monoclinic Co3Pd2Pt(100) (C2/m, monoclinic), 10.9 Å thick by r²SCAN → mean distance to the nearest neighbour 2.499 Å, distance between the film's outermost nuclei 9.273 Å, shortest distance between two atoms 2.440 Å
rhombohedral BeTe5Zn4 (R3m, rhombohedral), Ga incorporated on the Zn sublattice (site 3 of 4), on 1 of 16 sublattice sites by GGA-PBEsol → substitution energy 1.2 eV
monoclinic beryllium diphosphide (C2/c, monoclinic), Br incorporated on the P sublattice (site 2 of 5), on 1 of 32 sublattice sites by SevenNet-l3i5 (machine-learned potential) → substitution energy 1.2 eV
KAlSiO4 (I-4), Ge substituting for Al, 1 in 4 by mBEEF → net spin moment of the cell 1 μB, largest spin moment on one atom 0.343 μB
BaPdAg2 (R-3m), (11-20) surface, 6.9 Å film by LDA → work function 3.3 eV
rhombohedral Pb4S2SeTe (R-3m, rhombohedral) by HSE12 (remark: doubtful) → hole mass (harmonic mean over directions) 0.137 m_e
trigonal Mo3Nb4W2(11-20) (P-3m1, trigonal), 6.8 Å thick by r²SCAN → density of states within about 0.2 eV of the Fermi level 1.002 states/eV per atom
Sr4Au3Bi (I4/mmm), Pd substituting for Au (site 1 of 2), 1 in 15 by r²SCAN → density of states within about 0.4 eV of the Fermi level 0.452 states/eV per atom
rhombohedral CoNiSi3Ta(11-20) (R3m, rhombohedral), 3.9 Å thick by HSE12s (remark: doubtful: it includes the strain energy of another functional's geometry) → surface energy 2.1 J/m2
tetragonal Ba2MoO6Ti (I4/mmm, tetragonal) by HSE → density of states within about 0.4 eV of the Fermi level 0.289 states/eV per atom
La4Y4Bi3Sb (I4mm) by optB88-vdW (remark: doubtful: it includes the strain energy of another functional's geometry) → formation energy -0.8 eV/atom
tetragonal Mo4Si3V(101) (I4/mcm, tetragonal), 6.4 Å thick by HSE → work function 4.3 eV